bare (111)-oriented silver surface, O atom (in ClMoO2; bonded to Mo) of the adsorbed product of the step MoO2Cl2 → MoO2Cl* + Cl*, surface coverage 0.87 nm⁻² | RPBE ΔSCF on r²SCAN+rVV10 geometries (remark: its lab check passed, but had no case like this; the product may have lower forms) | O 1s core-level binding energy relative to E_F (calibrated against one experimental peak): 529.99 eV
orthorhombic Mo2C (space group Pbcn, orthorhombic), migration of the Ir interstitial, a < c < b | PBEsol on r²SCAN geometries (remark: not checked against measurements; a lower, disordered structure isn't counted) | migration energy along [001]: 0.72 eV | migration barrier in all three dimensions: 1.65 eV | formation energy of the highest transition state for Ir migration, referenced to bulk Ir: 6.42 eV
hydroxylated m-HfO2 (-111) bearing 2.3 on-top and 2.3 bridge-bonded OH/nm², after replacement of OH by Cl at 4.6/nm², one impact of a neutral 25 eV Ar atom, normal incidence, impact parameters 0.71 Å to Cl (1.5 Å above the surface) and 0.86 Å to Hf (0.8 Å below), slab at 0 K, depth measured from the topmost host atom, positive inward | r²SCAN molecular dynamics (remark: one trajectory, not a mean) | E_k(projectile) at t = 38.7 fs: 6.40 eV | E_k(projectile) at t = 50.7 fs: 6.07 eV | E_k(projectile) at t = 78.4 fs: 4.48 eV | E_k(projectile) at t = 107.6 fs: 3.87 eV | E_k(projectile) at t = 151.7 fs: 4.55 eV | E_k(projectile) at t = 179.3 fs: 4.65 eV
gallium zinc oxide (amorphous, 5 Ga per 1 Zn), O atom (bonded to 2 Ga and 1 Zn; 3.12 Å from the defect) at interstitial H (charge -1; as a hydroxyl; nearest metals Ga at 2.5 Å, Zn at 2.5 Å, Ga at 2.6 Å, Ga at 2.7 Å and Ga at 2.9 Å) | DFT (r2SCAN) (remark: not checked against measurements; a learned potential made the glass; metals trap two of the electrons; without the cell's charged background, about 0.2 eV higher per unit of positive charge; with the core hole its sign may differ) | initial-state O 1s core-level binding energy shift relative to the O average in the defect-free film: 0.26 eV | ΔE_B(O 1s, initial state) with respect to the same site in the defect-free cell: -0.04 eV
amorphous Al2O3 on amorphous SiO2, O atom (bonded to 1 H at 0.96 Å and 2 Al at 1.80 to 1.88 Å; bonded to the added H; 3.0 Å into the amorphous Al2O3 from the interface) at an O vacancy with added 2 H (charge +4; 2.4 Å into the amorphous Al2O3 from the interface) in a stack | hybrid DFT (HSE06) (remark: one small model of the interface; includes a wider rearrangement of the stack; an unsure alignment; atoms move off their sites; the passivant doesn't stay bonded at the defect) | ground-state O partial charge from intrinsic atomic orbitals: -0.76 e
Br/Al(111) at a coverage of 1.2 atoms/nm², recoil ejection of AlBr from the surface, T = 0 K, supercell area 0.83 nm², outward normal recoil of the whole AlBr species, with its Al atom 2.37 Å deeper than the topmost atom and 6 Al–Al bonds to the surface | r²SCAN molecular dynamics (remark: this method missed its lab check on differences between elements' cohesive energies; the threshold for a recoil of one of its atoms alone could be quite different) | min. recoil energy required for ejection: 2.87 eV | threshold recoil energy normalized to the frozen-atom removal energy: 1.15
indium gallium oxide (amorphous, 1 In per 2 Ga), O atom (bonded to 1 In and 3 Ga; to 3 Ga without the defect; 3.89 Å from the defect) at an O vacancy holding one H (charge -1; as H on metal; the missing O was bonded to 1 In and 3 Ga; nearest metals Ga at 1.7 Å, Ga at 1.9 Å, Ga at 2.2 Å, In at 2.5 Å and Ga at 3.4 Å) | HSE06 on r²SCAN geometries (remark: such values missed their lab check; a learned potential made the glass; it may ionize in a larger cell; metals trap two of the electrons, and in HSE06 such forms are almost never as stable as charge +1) | oxygen-17 quadrupolar coupling C_Q: 3.37 MHz
ferroelectric Pca2_1 Hf0.5Zr0.5O2(111) film sandwiched between Re(0001) electrodes under short-circuit conditions, 6 cation planes thick, ordered alloy, hcp Re strained to fit the film, abrupt single-domain model, polarization counted from cubic fluorite, at the interface that the polarization points away from | r²SCAN+rVV10 (remark: not checked against measurements) | number of contacts per unit area between film Zr and electrode Re atoms: 15.5 per nm² | minimum distance between Zr in the film and Re in the electrode: 3.13 angstrom | ⟨d⟩ of Zr(film)–Re(electrode) contacts: 3.45 angstrom
cubic Y2O3, migration of the Si interstitial, path: the lowest for long-range travel, charge 0 | hybrid DFT (HSE06) (remark: not checked against measurements) | E_m: 1.45 eV
amorphous Na2Si2O5, reaction Na-O + NH3 → Na-NH2 + H-O of one molecule with one Na-O bond, at one 2.2 Å bond picked for a low transition state and for a low product, with the attacked Na bonded to 3 O, and the leaving O to 1 Si and 2 Na at angles of 87° and 145° to the bond | transition-state theory on r²SCAN+rVV10 (remark: not checked against measurements; a learned potential made the glass; other bonds change too; the search is unsure in glasses with a metal; includes a lasting rearrangement of the glass; no tunnelling or back reaction) | reaction rate per bond at 400 °C in equilibrium with a gas reservoir at 1 bar (log10 of the value in s⁻¹): 3.2 | reaction rate per bond at 900 °C in equilibrium with a gas reservoir at 1 bar (log10 of the value in s⁻¹): 4.6
bare Mo(110), band of the Si-Cl stretch of Cl bonded to Si (mixed with the symmetric Mo-Si stretch of Si bonded to Cl and three Mo; one mode per cell) at the reacting site after the step SiH2Cl2 → SiH2Cl* + Cl*, 1.1 nm² cell | r²SCAN+rVV10 (remark: such values missed their lab check in r2SCAN+rVV10; the product may have lower forms) | band position (harmonic approximation): 587 cm-1 | harmonic wavenumber ν̃ of the deuterated analogue (D instead of H): 585 cm-1
amorphous Ga-Zn oxide (Ga:Zn = 1:5), O atom (neighbours Zn at 1.95 Å (which has 4 O), Zn at 1.97 Å (4 O), Zn at 2.00 Å (4 O), Zn at 2.14 Å (4 O)), defect-free, quenched sample 5, 1 eV broadening, energy scale calibrated to ZnO's measured peak | r²SCAN with half a core hole (remark: such values missed their lab check; a learned potential made the glass) | O K-edge absorption onset at a cross section of 0.25 Mb: 531.69 eV | E_centroid (O K-edge XAS, 528–548 eV): 538.80 eV | 1st peak energy in O K-XANES (of 4 peaks): 533.9 eV | energy of the 2nd of 4 maxima in the oxygen K-edge X-ray absorption spectrum: 537.4 eV | energy of the 3rd of 4 peaks in the O K-edge XAS spectrum: 540.8 eV | oxygen K-edge absorption peak energy (4th of 4 peaks): 543.0 eV
pristine surface of amorphous Al2O3, Cl atom (in Cl3Zr; bonded to Zr, and to Al of the surface) of reacted ZrCl4 (split into Cl3Zr (on Al and O) and Cl (on Al)), surface coverage 0.90 nm⁻² | HSE06 ΔSCF on r²SCAN+rVV10 geometries (remark: its lab check passed, but had no case like this; one small patch, and a learned potential made the glass; other products may be lower) | Cl 2p3/2 binding energy (referenced to the vacuum level of the adsorbate-free surface, calibrated to one measured line): 206.11 eV
AlN(10-10) terminated by one OH per surface Al atom and one H per surface N atom, recoil ejection of NH from the surface, 0.93 nm² cell, 0 K, one simulation of a 10.84 eV kick along the outward normal to the whole NH unit, which is anchored by 3 N-Al bonds and whose N sits 2.25 Å below the top atom | r²SCAN molecular dynamics | backward pull on the NH unit 95.75 fs into the trajectory: -0.14 eV/Å | backward pull on the NH unit 124.25 fs into the trajectory: -0.28 eV/Å | backward pull on the NH unit 145.25 fs into the trajectory: 0.02 eV/Å
diamond-cubic Ge (space group Fd-3m, cubic), (Al_Ge + H_i) complex, expt. lattice, q = 0, sym. Cs | DFT (r2SCAN) (remark: the cell may be too small) | d(H–Ge) at the defect (64-atom host supercell, 1 k-point): 1.599 angstrom | d(Al–H) at the defect (64-atom host supercell, 1 k-point): 1.688 angstrom | total spin magnetic moment: 0 μB
5-coordinated surface site of ScF3 (100), reaction Sc(acnac)3* → Sc vacancy + Sc(acnac)3(g) (acnac = 4-iminopent-2-en-2-olate) at a top Sc atom (originally bonded to 5 F), 1.62 nm² surface cell | ωB97M-V//r²SCAN+rVV10 (remark: not checked against measurements; a state may be metastable; crowded by its periodic images; includes a rearrangement of the surface; the vacancy's form may be peculiar to r2SCAN+rVV10) | energy change on desorption of the etch product: 4.25 eV
regular C-C bond with added H near the interface of SiO2 on the polar faces of 4H-SiC (model 4), 4H-SiC(0001) Si-face/SiO2, interface no. 1, 1.1 Å on the semiconductor side | HISS (remark: one site in one model; the passivant doesn't stay bonded at the defect; not checked against measurements) | binding energy of H relative to the gas-phase atom (Fermi energy at the valence-band maximum of 4H-SiC, positive if favourable): 3.42 eV
interstitially incorporated Sn in amorphous ZrO2, charge state q = +4, electron chemical potential at midgap, average over the cells' most stable sites | PBEsol on r²SCAN geometries (remark: not checked against measurements; a learned potential made the glass) | heat of solution relative to bulk Sn: -0.23 eV | solution energy relative to a free Sn atom: -3.79 eV
an extra Ge atom in amorphous Ru80P20, relaxed from the largest voids, mean over sites | DFT (r2SCAN) (remark: this method missed its lab check; a learned potential made the glass; other atoms move most in some hops; single hops understate the barrier to diffusion) | activation energy of the lowest-barrier elementary jump: 1.10 eV
indium zinc oxide (amorphous, 1 In per 5 Zn), In atom (bonded to 6 O at 2.11 to 2.44 Å), defect-free, melt-quenched sample 5 | LAK on r²SCAN geometries (remark: such values missed their lab check, which had only other elements; a learned potential made the glass) | quadrupole coupling constant C_Q of ¹¹⁵In: 116 MHz
single Mo adatom at a B step (with a triangular microfacet) of fcc Co(111) | RPBE (remark: the adatom is metastable, as it's lower once it enters or rearranges the surface; functionals disagree on its spin) | minimum Co distance at the step's foot: 2.38 angstrom | q_Bader at the step foot: 0.38 e | absolute value of the Hirshfeld magnetic moment at the step's foot: 1.07 μB
N2H4 adsorbed on the Rh(211) surface with 1.7 preadsorbed acetylacetonate ligands per nm², 1.78 nm² cell, acac: acetylacetonate | RPBE//rev-vdW-DF2 (remark: the same calculation in rev-vdW-DF2 missed its lab check on clean surfaces) | adsorbate binding energy (negative = attractive): -0.78 eV
isolated slab with 6 metal-atom layers built from bulk P21/c Hf0.5Zr0.5O2 in the (-111) orientation, Hf and Zr in alternate planes, with 2 H2O taken up on each face, doped with 1 Ti for Hf per 44 Å² cell, dopants in the outermost cation layer at the face with the higher vacuum level before doping | r²SCAN on r²SCAN+rVV10 geometries (remark: not checked against measurements) | energy to dissolve rutile TiO2 in the host and precipitate monoclinic HfO2: 0.179 eV per Ti
bare (0001)-oriented ruthenium surface, W atom (in C5O5W; bonded to 5 C, and to 3 Ru of the surface) of the adsorbed product of the step W(CO)6 → W(CO)5* + CO*, surface coverage 0.99 nm⁻² | RPBE ΔSCF on r²SCAN+rVV10 geometries (remark: its lab check passed, but had no case like this; its calibration, in a metal, may not carry over; the product may have lower forms; less sure for a transition metal in a compound) | W 4f7/2 core-level binding energy relative to E_F (calibrated against one experimental peak): 31.15 eV